Calculated properties

Within r²SCAN, Ti4C3O [R-3m] (element: C) is found to have an avg. screening shift (C 1s) of -1.27 eV.